DD-r²SCAN run on silicon-I, Zr interstitial defect, in its lowest form at each charge (remark: the spin is unsure) finished: P_min (q = 0), lowest principal value of the elastic dipole tensor Pij (P > 0 for expansion) = 8.0 eV, median of the three elastic dipole tensor eigenvalues for the defect with charge 0 (positive when the crystal tends to expand) = 8.6 eV, largest principal value of the elastic dipole tensor in charge state 0 (positive for lattice expansion) = 8.6 eV
hybrid DFT (HSE06) run on baddeleyite-type hafnium oxide, O interstitial complexed with an O interstitial, in its lowest form at each charge (remark: not checked against measurements) finished: lowest eigenvalue of the elastic dipole tensor in charge state +2, with the Fermi level at the VBM (positive for lattice expansion) = 5.3 eV, elastic dipole tensor, middle principal component, q = +2, EF at VBM, positive if the defect expands the lattice = 13.7 eV, most positive principal value of the elastic dipole tensor for charge state +2, Fermi level pinned at the VBM (positive for an expansive defect) = 16.7 eV
hybrid DFT (HSE06) run on A-lanthanum oxide, Sn substituting for La, in its lowest form at each charge (remark: not checked against measurements) finished: lowest eigenvalue of the elastic dipole tensor in charge state -1, with the Fermi level at the VBM (positive for lattice expansion) = 1.2 eV, elastic dipole tensor, middle principal component, q = -1, EF at VBM, positive if the defect expands the lattice = 3.0 eV, most positive principal value of the elastic dipole tensor for charge state -1, Fermi level pinned at the VBM (positive for an expansive defect) = 3.0 eV
DFT (r2SCAN) run on C-type yttrium oxide, missing Y atom, in its lowest form at each charge (remark: not checked against measurements) finished: lowest eigenvalue of the elastic dipole tensor in charge state -3, with the Fermi level at the VBM (positive for lattice expansion) = 8.9 eV, elastic dipole tensor, middle principal component, q = -3, EF at VBM, positive if the defect expands the lattice = 8.9 eV, most positive principal value of the elastic dipole tensor for charge state -3, Fermi level pinned at the VBM (positive for an expansive defect) = 20.0 eV
DD-r²SCAN run on β-gallium oxide, Tc substituting for Ga, in its lowest form at each charge (remark: the supercell may bias an open shell's anisotropy; not checked against measurements) finished: lowest eigenvalue of the elastic dipole tensor in charge state +2, with the Fermi level at the VBM (positive for lattice expansion) = 2.0 eV, elastic dipole tensor, middle principal component, q = +2, EF at VBM, positive if the defect expands the lattice = 4.5 eV, most positive principal value of the elastic dipole tensor for charge state +2, Fermi level pinned at the VBM (positive for an expansive defect) = 7.6 eV
DD-r²SCAN run on wurtzite zinc oxide, N substituting for O, in its lowest form at each charge (remark: not checked against measurements) finished: P_min (q = 0), lowest principal value of the elastic dipole tensor Pij (P > 0 for expansion) = -1.1 eV, median of the three elastic dipole tensor eigenvalues for the defect with charge 0 (positive when the crystal tends to expand) = 2.3 eV, largest principal value of the elastic dipole tensor in charge state 0 (positive for lattice expansion) = 2.7 eV
hybrid DFT (HSE06) run on wurtzite aluminum nitride, Be substituting for Al, in its lowest form at each charge (remark: not checked against measurements) finished: lowest eigenvalue of the elastic dipole tensor in charge state -1, with the Fermi level at the VBM (positive for lattice expansion) = -10.9 eV, elastic dipole tensor, middle principal component, q = -1, EF at VBM, positive if the defect expands the lattice = -1.8 eV, most positive principal value of the elastic dipole tensor for charge state -1, Fermi level pinned at the VBM (positive for an expansive defect) = -1.8 eV
DD-r²SCAN run on 4H-silicon carbide, Zn substituting for Si, in its lowest form at each charge (remark: the spin is unsure; not checked against measurements) finished: P_min (q = 0), lowest principal value of the elastic dipole tensor Pij (P > 0 for expansion) = 4.4 eV, median of the three elastic dipole tensor eigenvalues for the defect with charge 0 (positive when the crystal tends to expand) = 4.4 eV, largest principal value of the elastic dipole tensor in charge state 0 (positive for lattice expansion) = 13.0 eV
hybrid DFT (HSE06) run on theta-alumina, Li interstitial defect, in the lowest form on its migration path (remark: not checked against measurements) finished: lowest eigenvalue of the elastic dipole tensor in charge state +1, with the Fermi level at the VBM (positive for lattice expansion) = 0.3 eV, elastic dipole tensor, middle principal component, q = +1, EF at VBM, positive if the defect expands the lattice = 6.7 eV, most positive principal value of the elastic dipole tensor for charge state +1, Fermi level pinned at the VBM (positive for an expansive defect) = 13.2 eV
hybrid DFT (HSE06) run on rhombohedral lanthanum aluminate (space group R3̄c), H interstitial defect, in the lowest form on its migration path (remark: rough, as the host's stress is far from linear; a rival form or path lies close; not checked against measurements) finished: lowest eigenvalue of the elastic dipole tensor in charge state +1, with the Fermi level at the VBM (positive for lattice expansion) = 1.2 eV, elastic dipole tensor, middle principal component, q = +1, EF at VBM, positive if the defect expands the lattice = 3.2 eV, most positive principal value of the elastic dipole tensor for charge state +1, Fermi level pinned at the VBM (positive for an expansive defect) = 11.0 eV
DD-r²SCAN run on bixbyite indium oxide, Na substituting for In, in its lowest form at each charge (remark: not checked against measurements) finished: lowest eigenvalue of the elastic dipole tensor in charge state -2, with the Fermi level at the VBM (positive for lattice expansion) = 5.6 eV, elastic dipole tensor, middle principal component, q = -2, EF at VBM, positive if the defect expands the lattice = 5.6 eV, most positive principal value of the elastic dipole tensor for charge state -2, Fermi level pinned at the VBM (positive for an expansive defect) = 7.4 eV
DD-r²SCAN run on monoclinic zirconia (space group P2₁/c), Zn substituting for Zr, in its lowest form at each charge (remark: not checked against measurements) finished: lowest eigenvalue of the elastic dipole tensor in charge state -2, with the Fermi level at the VBM (positive for lattice expansion) = -2.2 eV, elastic dipole tensor, middle principal component, q = -2, EF at VBM, positive if the defect expands the lattice = 0.3 eV, most positive principal value of the elastic dipole tensor for charge state -2, Fermi level pinned at the VBM (positive for an expansive defect) = 7.9 eV